Simulation summary

Q: What does HSE06 give for tetragonal Hg1 In4 Te3 (I4/mcm)?
A: The computed band gap is 0.00 eV.

Task: estimate the HSE06 result for rhombohedral Se3 Te1 Zn4 (R3m).
Answer: computed band gap 1.48 eV

Task: estimate the HSE06 result for rhombohedral B2 O6 Sc1 Sm1 (R-3) (remark: 4f levels left out).
Answer: computed band gap 6.52 eV

Task: estimate the r²SCAN+rVV10 result for B-Ta2O5 (C2/c).
Answer: computed band gap 3.70 eV
In experiments on Ta2O5 (phase not stated), the band gap is 4.0 eV (n-type).

Q: What does HSE06+D3 give for orthorhombic Ag2 Ba1 Te2 (Pnma)?
A: The computed band gap is 1.54 eV.

Task: estimate the r²SCAN+rVV10 result for MAX-phase Ti2GaN.
Answer: computed band gap 0.00 eV

Q: What does HSE06 give for orthorhombic hafnia (Pca21)?
A: The computed band gap is 6.10 eV.
Measurements on HfO2 (monoclinic, P21/c) find a band gap of 5.7 eV.

Task: estimate the an optimally tuned hybrid with spin-orbit coupling result for trigonal Ge1 O4 Si1 (P3121).
Answer: computed band gap 8.50 eV

Q: What does r2SCAN give for hexagonal Ca2 Ge3 Pd1 (P6/mmm)?
A: The computed band gap is 0.00 eV.

Q: What does HSE06 give for MgCN2 (R-3m)?
A: The computed band gap is 5.00 eV.

Task: estimate the DD-RSH-CAM with spin-orbit coupling result for AgZn2AlSe4 (I-42m).
Answer: computed band gap 2.79 eV

Task: estimate the HSE06 result for tetragonal Ag1 Al1 Cd2 Se4 (I-42m).
Answer: computed band gap 1.85 eV

Q: What does an optimally tuned hybrid with spin-orbit coupling give for trigonal lanthanum oxytelluride (P-3m1)?
A: The computed band gap is 2.27 eV.

Q: What does r²SCANh give for monoclinic Ba1 Mg3 N4 Ti1 (Cm)?
A: The computed band gap is 3.34 eV.

Q: What does r²SCANh give for trigonal S1 Sb2 Sn2 Te4 (P-3m1)?
A: The computed band gap is 0.64 eV.

Task: estimate the r²SCANh result for orthorhombic Al2 Ge1 O5 (Cmcm).
Answer: computed band gap 5.95 eV

Q: What does HSE06 give for monoclinic Ag2 S2 Se2 Si1 Zn1 (C2)?
A: The computed band gap is 1.88 eV.

Task: estimate the HSE06 result for tetragonal Sn1 Te4 Tl2 Zn1 (I-42m).
Answer: computed band gap 1.00 eV

Q: What does r2SCAN give for rhombohedral Pr1 Te2 Tl1 (R-3m) (remark: 4f levels left out)?
A: The computed band gap is 0.90 eV.

Q: What does DD-RSH-CAM with spin-orbit coupling give for monoclinic HZO (P21/c)?
A: The computed band gap is 6.54 eV.

Q: What does HSE06+D3 give for Au2SnSeS2 (Cmc21)?
A: The computed band gap is 2.11 eV.

Q: What does HSE06 give for trigonal Bi2 Ca2 Se5 (P-3m1)?
A: The computed band gap is 1.30 eV.

Task: estimate the HSE06 result for tetragonal Cd1 Ge1 In2 N4 (I-42m).
Answer: computed band gap 1.19 eV

Task: estimate the r²SCANh result for calcite-type GaBO3 (R-3c).
Answer: computed band gap 6.14 eV